First-principles data

At the DFT-r2SCAN level, a neutral vacant oxygen site (VO) (next to 2 Mo) in tetragonal MoBa2O4 in I4/mmm (35-atom cell, μ_i = μ_i(pure element)) shows a defect formation energy of 6.2 eV.

According to BEEF-vdW, an oxygen substitutional on nitrogen (ON) (site 3 of 3) in rhombohedral TiHf6C4N3 in R3m (1 of 12 replaced) (remark: doubtful) has a density of states within about 0.4 eV of the Fermi level of 0.238 states/eV per atom.

At the DFT-PBEsol level, α-Pt3Nb(100) (6.8 Å thick layer) shows a density of states within about 0.2 eV of the Fermi level of 0.483 states/eV per atom.

At the HISS level, a (100) film of NiAgO2 (~10 Å thick, indexed on the ordered crystal's axes, outermost O replaced by Se) (remark: doubtful: the k-mesh, or the interpolation on it, may be too coarse) shows a largest spin moment on one atom of 1.386 μB.

At the r2SCAN+SOC level, a neutral vacant tantalum site (VTa) (site 2 of 2) in orthorhombic Ta3ZrC4 in Pmmm (supercell of 32 atoms) shows a density of states within about 0.4 eV of the Fermi level of 0.240 states/eV per atom.

According to r2SCAN+D3(BJ), monoclinic V2Nb2S5Te3 in Pm has a calculated band gap of 0.0 eV.

At the DFT-PBEsol level, a chlorine substitutional on boron (ClB) in tetragonal Ni2B in I4/mcm (1 of 8 replaced) shows a density of states within about 0.4 eV of the Fermi level of 0.607 states/eV per atom.

According to PET-OMat-S (machine-learned potential), the (110) surface of Co3Cu in P4/mmm (3.5 Å film) has a surface energy of 2.2 J/m².

According to DFT-PBEsol, tetragonal AlCd2CuS4 in I-4 has an energy of formation of -0.7 eV per atom.

At the optB88-vdW level, the (100) surface of Na2InGaSe4 in I-4 (10.1 Å film) shows an electron affinity of 4.0 eV.

At the DFT-r2SCAN level, a strontium substitutional on potassium (SrK) in trigonal IrK2F6 in P-3m1 (1 of 6 replaced) shows a lattice constant a of 5.760 Å, a lattice constant c of 4.453 Å, a mean distance from the doped site to its 12 nearest neighbours of 2.751 Å and a change in volume per atom of -3.106 %.

At the DFT-r2SCAN level, neutral antisite iridium on the hafnium sublattice (IrHf) in tetragonal Ir3FeHf4 in I4/mmm (supercell of 32 atoms) shows a density of states within about 0.4 eV of the Fermi level of 0.584 states/eV per atom, a spin polarisation near the Fermi level of 4.55 % and a largest spin moment on one atom of 2.266 μB.

At the PBEsol+D3(BJ) level, a neutral vacant aluminum site (VAl) (next to 4 Sb) in orthorhombic Al5Sb3Te3 in Pmm2 (supercell of 44 atoms) shows a calculated widest gap near the Fermi level of 0.779 eV and a calculated gap between filled and empty levels of 0.000 eV.

At the DFT-r2SCAN level, tetragonal MnHf2B2(101) in P4/mbm (8.7 Å thick layer) shows a net moment of 0.3 μB per atom.

At the DFT (LDA) level, hexagonal InCuSc in P63/mmc (remark: doubtful: it includes the strain energy of another functional's geometry) shows an energy of formation of -0.4 eV per atom.

According to DFT-PBEsol, trigonal Ti4CP2N in P-3m1 has an elastic constant C33 of 383.7 GPa, an elastic constant C44 of 193.1 GPa, a Poisson's ratio (Hill average) of 0.246, a longitudinal speed of sound in a polycrystal of 8.796 km/s, a transverse speed of sound in a polycrystal of 5.102 km/s and an elastic Debye temperature of 735.5 K.

According to HISS, orthorhombic GaZn5Mn2 in Pbam has a density of states within about 0.4 eV of the Fermi level of 0.286 states/eV per atom, a spin polarisation near the Fermi level of -33.93 % and a largest spin moment on one atom of 3.956 μB.

At the r2SCAN+SOC level, neutral antisite scandium on the platinum sublattice (ScPt) in hexagonal ZnPt2Sc in P63/mmc (32-atom cell, μ_i = μ_i(pure element)) (remark: doubtful: it includes the strain energy of another functional's geometry) shows a defect formation energy of 0.7 eV.

According to DFT-PBEsol, trigonal Ho2O3(11-20) in P-3m1 (5.4 Å thick layer) (remark: not the ground state) has a surface energy of 1.5 J/m².

At the SCAN+rVV10 level, C substituting for N (site 2 of 7) in YSc5AlN7 in Cm (1 in 14) (remark: doubtful: it includes the strain energy of another functional's geometry) shows a substitution energy of 4.1 eV.

At the SOGGA11 level, PtNi2Te3Se2S in P1 shows a density of states within about 0.4 eV of the Fermi level of 0.485 states/eV per atom.

According to DFT (LDA), a sheet of W2SeTe3 in Pm (1 layer) has a density of states within about 0.2 eV of the Fermi level of 0.191 states/eV per atom.

According to PET-OMat-S (machine-learned potential), Ti4FeNi in P4/mmm has a lowest optical phonon at the zone centre (negative if imaginary) of 100.1 cm⁻¹.

According to HSEsol, Sc2PS in Pmmn has a density of states within about 0.4 eV of the Fermi level of 0.292 states/eV per atom.